Calculated properties

We ran DFT-r2SCAN on the TiCr2–GaP(100) interface and found that its interfacial energy is -0.02 J/m^2.
We ran r2SCAN+rVV10 with HSE06 band edges on I4/mmm TaNi2(001) on R-3c AlF3(01-12) (remark: this method failed a lab check: a barrier's change between two metals on one substrate) and found that its n-type barrier height is 3.44 eV and its p-type barrier height is 7.31 eV.
When Cmcm LaRh(010) on R-3 La4Ti3O12(0001) is calculated with r2SCAN+rVV10, the shortest nearest-neighbor distance across the interface is 2.44 angstrom and the interface dipole is 0.73 eV.
When WNi4 on InGaAs2(001) is calculated with r2SCAN with HSE06 band edges (remark: this method failed its lab check), the n-type barrier height is -0.02 eV and the p-type barrier height is 0.53 eV.
We ran DFT-HSE06 on interfacial As occupying an Ge-or-Si site in the CoSi2(001)/Si0.5Ge0.5(001) contact (impurity sheet density 1.62×10¹⁴ cm⁻²) (remark: a nearly equal site gives another shift; an idealized interface; the same calculation in r2SCAN failed its lab check) and found that its Schottky barrier height for electrons, φBn is 0.29 eV and its Schottky barrier height for holes is 0.64 eV.
When Fm-3m TiN(100) on P42/m PdS(001) is calculated with r2SCAN+rVV10 with HSE06 band edges (remark: this method failed a lab check: a barrier's change between two metals on one substrate), the n-type barrier height is -0.08 eV and the p-type barrier height is 0.96 eV.
We ran a dielectric-dependent hybrid + SOC on the PbHfO3/LaScO3 interface, (001) orientation, at the in-plane lattice constant of BaHf0.75Ti0.25O3 and found that its valence band offset ΔEv (positive if lower in LaScO3) is 0.739 eV, its calculated band gap Eg of PbHfO3 is 3.322 eV and its calculated band gap Eg of LaScO3 is 6.042 eV.
We ran DFT-r2SCAN on CoCr on amorphous ZrO2 (remark: a learned potential made the glass) and found that its work function of the separated electrode is 4.155 eV and its unrelaxed work of separation is 2.487 J/m^2.